Computed values

We ran transition-state theory on rev-vdW-DF2//r2SCAN+rVV10 on the reaction Ru(tmm)(CO)3 → C7H5O3Ru* + H* (by C-H scission; Ru(tmm)(CO)3 = tricarbonyl(trimethylenemethane)ruthenium) at a full inhibitor layer of FC6H4NH2 (bound by FC6H4NH2 → C6H5NF* + ½ H2; 2.5 per nm²) on bare Ru(0001) slab (1.57 nm² slab cell, gas phase at 10 Pa) (remark: not checked against measurements; assumes that the H is carried off; from a constrained structure, not a true saddle; the top may be a constrained point on the way into the layer; with estimated vibrations) and found that its log10 of the net rate per site in s⁻¹, ignoring competing reactions (150 °C) is -13.4, its log10 of the net rate per site in s⁻¹, ignoring competing reactions (250 °C) is -11.1 and its log10 of the net rate per site in s⁻¹, ignoring competing reactions (350 °C) is -9.5.

When the reaction MoO2Cl2 → MoO2Cl* + Cl* at a full inhibitor layer of 2,2,6,6-tetramethyl-3,5-heptanedione (enol) (bound by Hthd → C11H19O2* + ½ H2; 1.7 per nm²) on clean TiN(100) (1.78 nm² slab cell, gas phase at 10 Pa) is calculated with transition-state theory on r2SCAN+rVV10 (remark: not checked against measurements; from a constrained structure, not a true saddle; its electronic state is in doubt; the adsorbed precursor is ionized, so this holds only at about one per cell; the rate leaves out the wait in a deeper state, so may be far too fast; the top may be a constrained point on the way into the layer; with estimated vibrations), the log10 of the net rate per site in s⁻¹, ignoring competing reactions (250 °C) is 4.2, the log10 of the net rate per site in s⁻¹, ignoring competing reactions (400 °C) is 4.2 and the log10 of the net rate per site in s⁻¹, ignoring competing reactions (550 °C) is 4.1.

We ran transition-state theory on rev-vdW-DF2//r2SCAN+rVV10 on the reaction [C6H5N]H* + SiH2(NEt2)2 → [C6H5N]SiH2(NEt2)* + HNEt2 (SiH2(NEt2)2 = bis(diethylamino)silane) at a full inhibitor layer of aniline (bound by aniline → C6H6N* + ½ H2; 2.7 per nm²) on bare W(110) slab (1.48 nm² slab cell, gas phase at 10 Pa) (remark: not checked against measurements; an unconfirmed saddle; the separated products may be too high; with estimated vibrations) and found that its log10 of the net rate per site in s⁻¹, ignoring competing reactions (150 °C) is -14.2, its log10 of the net rate per site in s⁻¹, ignoring competing reactions (250 °C) is -12.0 and its log10 of the net rate per site in s⁻¹, ignoring competing reactions (350 °C) is -10.5.

We ran transition-state theory on r2SCAN+rVV10 on the reaction Ru(C6H6)(chd) → Ru(chd)* + C6H6* (Ru(C6H6)(chd) = (benzene)(1,3-cyclohexadiene)ruthenium) on bare Cu(111) slab (0.88 nm² slab cell, gas phase at 10 Pa) (remark: this method missed its lab check on sticking probabilities; a by-product's leaving isn't counted; a structure isn't fully relaxed; crowded by its periodic images; from a constrained structure, not a true saddle; with estimated vibrations) and found that its log10 of the net rate per site in s⁻¹, ignoring competing reactions (150 °C) is -10.0, its log10 of the net rate per site in s⁻¹, ignoring competing reactions (250 °C) is -8.2, its log10 of the net rate per site in s⁻¹, ignoring competing reactions (350 °C) is -6.9 and its log10 of the net rate per site in s⁻¹, ignoring competing reactions (450 °C) is -6.1.